Simulation summary

Q: What does HSE06 on r²SCAN+rVV10 geometries give for zincblende Al0.75Sc0.25N doped with O on 12.5% of anion sites and compensated by vacancies on 4.17% of cation sites (0 GPa, Al34Sc12N42O6 quasirandom supercell, single configuration) (remark: this method missed its lab check)?
A: The calculated energy gap (counting any defect levels) is 3.04 eV.

Q: What does HSE06 give for silicon and titanium co-doped tetragonal-phase HfO2 (P42/nmc), at 3.12% and 3.12% of cation sites, respectively (0 GPa, Hf30SiTiO64 quasirandom supercell, single configuration) (remark: not checked against measurements; the tetragonal cell is distorted, and is tetragonal only on average)?
A: The calculated energy gap (counting any defect levels) is 5.17 eV.

Task: estimate the r²SCAN+rVV10 result for NaCl-type ZnO with Mg substituting 4.17% of the cations (0 GPa, Zn46Mg2O48 quasirandom supercell, single configuration) (remark: the same calculation in HSE06 missed its lab check).
Answer: calculated energy gap (counting any defect levels) 1.72 eV

Task: estimate the r2SCAN result for the non-polar Pbcn phase of HfO2 with 6.25% of the cations replaced by Fe and 1.56% of the O sites vacant for charge compensation (0 GPa, Hf30Fe2O63 quasirandom supercell, single configuration) (remark: not checked against measurements).
Answer: calculated energy gap (counting any defect levels) 2.00 eV

Q: What does HSE06 on r²SCAN+rVV10 geometries give for cubic zinc-blende GaN with Ti substituted on 12.5% of the cation sites and 4.17% of the cation sites left vacant for charge compensation (0 GPa, Ga40Ti6N48 quasirandom supercell, single configuration) (remark: this method missed its lab check)?
A: The calculated energy gap (counting any defect levels) is 2.61 eV.

Q: What does LDA give for Pca2₁ HfO2 with 6.25% Ta on cation sites and 3.12% N on anion sites (0 GPa, Hf30Ta2O62N2 quasirandom supercell, single configuration) (remark: not checked against measurements)?
A: The calculated energy gap (counting any defect levels) is 3.51 eV.

Q: What does DD-PBE0 on r²SCAN+rVV10 geometries give for perovskite SrTiO3 with 1 Sr replaced by Mg in a supercell of 8 formula units (stress-free, space group Amm2) (remark: not checked against measurements)?
A: The calculated energy gap is 3.77 eV.

Task: estimate the HSE06 on r²SCAN+rVV10 geometries result for wurtzite AlN with 16.7% Y on the cation sublattice (film orientation (0001), biaxial strain -3%, one Al40Y8N48 SQS, switching path: uniform, via layered hexagonal).
Answer: calculated energy gap (at the transition state) 3.32 eV

Q: What does DD-PBE0 on r²SCAN+rVV10 geometries give for the 8-formula-unit perovskite CaTiO3 cell containing 1 Ga and 1 Nb in place of Ti atoms (most stable of the configurations tested, unstressed, P1 space group) (remark: not checked against measurements)?
A: The calculated energy gap is 3.91 eV.

Q: What does HSE06 on r²SCAN+rVV10 geometries give for tetragonal P42/nmc Hf0.5Zr0.5O2 with Lu substituting 12.5% of the cation sites and charge-compensating vacancies on 3.12% of the O sites (0 GPa, Hf14Zr14Lu4O62 quasirandom supercell, single configuration) (remark: not checked against measurements)?
A: The calculated energy gap (counting any defect levels) is 5.61 eV.

Task: estimate the HSE06 on r²SCAN+rVV10 geometries result for tetragonal (P42/nmc) Hf0.5Zr0.5O2 co-doped with La on 6.25% and Sc on 6.25% of the cation sites, with compensating vacancies on 3.12% of the O sites (0 GPa, Hf14Zr14La2Sc2O62 quasirandom supercell, single configuration) (remark: not checked against measurements).
Answer: calculated energy gap (counting any defect levels) 5.54 eV

Task: estimate the LDA result for wurtzite Al0.75Sc0.25N:C,O (2.08% C and 2.08% O on an anion-site basis) (0 GPa, Al36Sc12CN46O quasirandom supercell, single configuration) (remark: the same calculation in HSE06 missed its lab check).
Answer: calculated energy gap (counting any defect levels) 2.56 eV

Q: What does HSE06 on r²SCAN+rVV10 geometries give for a film of 4 WSe2 monolayers stacked AbA, BcB, CaC, AcA from bottom to top (registry given bottom first, anions in caps) (remark: not checked against measurements)?
A: The calculated energy gap is 1.67 eV.

Q: What does r²SCAN+rVV10 give for wurtzite Al0.75Sc0.25N with O on 6.25% of the anion sites and compensating vacancies on 2.08% of the cation sites ((0001) film at -2% biaxial strain, one quasi-random Al35Sc12N45O3 cell) (remark: the same calculation in HSE06 missed its lab check)?
A: The calculated energy gap (counting any defect levels) is 3.77 eV.

Task: estimate the PBEsol result for wurtzite AlN co-doped with In (8.33% of cation sites) and Lu (8.33% of cation sites) (0 GPa, Al40In4Lu4N48 quasirandom supercell, single configuration) (remark: the same calculation in HSE06 missed its lab check).
Answer: calculated energy gap (counting any defect levels) 3.10 eV

Q: What does HSE06 give for wurtzite AlN co-doped with Li (8.33% of cation sites) and V (8.33% of cation sites) (0 GPa, Al40Li4V4N48 quasirandom supercell, single configuration) (remark: this method missed its lab check; only r2SCAN+rVV10 found the lowest electronic state)?
A: The calculated energy gap (counting any defect levels) is 0.90 eV.

Q: What does HSE06 on r²SCAN+rVV10 geometries give for Pca2₁ Hf0.5Zr0.5O2 with 3.12% Gd on cation sites and 1.56% F on anion sites (zero stress, single Zr16Hf15GdO63F SQS, homogeneous polarization switching via Pbcm, O ions crossing the cation planes) (remark: 4f levels left out)?
A: The calculated energy gap (at the transition state) is 5.65 eV.

Task: estimate the LDA result for polar orthorhombic (Pca21) Hf0.5Zr0.5O2 ((011) film at +1% biaxial strain, one quasi-random Hf16Zr16O64 cell) (remark: not checked against measurements).
Answer: calculated energy gap 4.02 eV

Task: estimate the HSE06 on r²SCAN+rVV10 geometries result for polar orthorhombic ZrO2 whose cation sites are 3.12% La and 3.12% Gd, with 1.56% of the O sites vacant to compensate (0 GPa, Zr30LaGdO63 quasirandom supercell, single configuration) (remark: not checked against measurements; 4f levels left out).
Answer: calculated energy gap (counting any defect levels) 4.86 eV

Q: What does HSE06 on r²SCAN+rVV10 geometries give for layered hexagonal (held flat) AlN with Sc on 33.3% of the cation sites (clamped to the wurtzite phase's (0001) plane at +2% biaxial strain, one quasi-random Al32Sc16N48 cell) (remark: this method missed its lab check)?
A: The calculated energy gap (counting any defect levels) is 2.54 eV.

Q: What does PBEsol give for polar orthorhombic (Pca21) Hf0.5Zr0.5O2 with Sc on 6.25% of the cation sites and compensating vacancies on 1.56% of the O sites ((001) film at 0% biaxial strain, one quasi-random Hf15Zr15Sc2O63 cell) (remark: not checked against measurements)?
A: The calculated energy gap (counting any defect levels) is 3.49 eV.

Task: estimate the HSE06 on r²SCAN+rVV10 geometries result for NaCl-type Al0.67Sc0.33N with B substituting 8.33% of the cations (0 GPa, Al28Sc16B4N48 quasirandom supercell, single configuration) (remark: this method missed its lab check).
Answer: calculated energy gap (counting any defect levels) 2.80 eV

Task: estimate the HSE06 on r²SCAN+rVV10 geometries result for ZnO:Sr (8.33 cat%), layered hexagonal structure with the layers fixed flat (0 GPa, Zn44Sr4O48 quasirandom supercell, single configuration) (remark: this method missed its lab check).
Answer: calculated energy gap (counting any defect levels) 2.79 eV

Task: estimate the LDA result for orthorhombic antipolar Hf0.5Zr0.5O2 (space group No. 61, Pbca) containing calcium on 3.12% of its cation sites and charge-balancing oxygen vacancies on 1.56% of its O sites (in-plane lattice fixed to the polar phase's (001) plane at -3% biaxial strain, most stable orientation of this phase, one Zr16Hf15CaO63 special quasirandom structure) (remark: not checked against measurements).
Answer: calculated energy gap (counting any defect levels) 3.79 eV

Task: estimate the HSE06 on r²SCAN+rVV10 geometries result for AlN constrained to the flat-layered hexagonal structure with In (8.33% of total cations) progressively filling consecutive cation layers stacked along [0001] (supercell of Al44In4N48, σij = 0 for all components) (remark: this method missed its lab check).
Answer: calculated energy gap (counting any defect levels) 4.06 eV

Q: What does HSE06 on r²SCAN+rVV10 geometries give for tetragonal P42/nmc HfO2 with Al substituting 6.25% of the cation sites and charge-compensating vacancies on 1.56% of the O sites (in-plane lattice fixed to the polar phase's (111) plane at -1% biaxial strain, most stable orientation of this phase, one Hf30Al2O63 special quasirandom structure) (remark: not checked against measurements; the tetragonal cell is distorted, and is tetragonal only on average)?
A: The calculated energy gap (counting any defect levels) is 5.86 eV.

Q: What does HSE06 on r²SCAN+rVV10 geometries give for monoclinic (P21/c) ZrO2 with Si on 6.25% of the cation sites (clamped to the polar phase's (001) plane at +2% biaxial strain, in its own lowest orientation, one quasi-random Zr30Si2O64 cell) (remark: not checked against measurements)?
A: The calculated energy gap (counting any defect levels) is 5.43 eV.

Q: What does HSE06 on r²SCAN+rVV10 geometries give for wurtzite AlN co-doped with Zn (4.17% of cation sites) and Ta (2.08% of cation sites) (zero pressure, single Al45Zn2TaN48 SQS realization, lowest switching path found with all atoms free to move independently, 48 f.u.)?
A: The calculated energy gap (at the transition state) is 3.94 eV.

Q: What does HSE06 on r²SCAN+rVV10 geometries give for Hf0.5Zr0.5O2:La (6.25 cat%) in the monoclinic P21/c phase with compensating V_O on 1.56% of sites (in-plane lattice fixed to the polar phase's (111) plane at +1% biaxial strain, most stable orientation of this phase, one Hf15Zr15La2O63 special quasirandom structure) (remark: not checked against measurements)?
A: The calculated energy gap (counting any defect levels) is 5.03 eV.

Q: What does HSE06 on r²SCAN+rVV10 geometries give for polar orthorhombic (Pca21) ZrO2 with Mg on 3.12% of the cation sites and compensating vacancies on 1.56% of the O sites ((001) film, equibiaxial strain +1%, one SQS realization (Zr31MgO63), lowest unconstrained path found for polarization switching in 32 f.u.)?
A: The calculated energy gap (at the transition state) is 5.22 eV.

Q: What does HSE06 on r²SCAN+rVV10 geometries give for wurtzite Al0.67Sc0.33N with 12.5% Gd on the cation sublattice (zero pressure, single Al26Sc16Gd6N48 SQS realization, lowest switching path found with all atoms free to move independently, 48 f.u.) (remark: 4f levels left out)?
A: The calculated energy gap (at the transition state) is 3.33 eV.

Task: estimate the HSE06 on r²SCAN+rVV10 geometries result for HfO2:La (12.5 cat%) in the monoclinic P21/c phase with compensating V_O on 3.12% of sites (0 GPa, Hf28La4O62 quasirandom supercell, single configuration) (remark: not checked against measurements).
Answer: calculated energy gap (counting any defect levels) 5.29 eV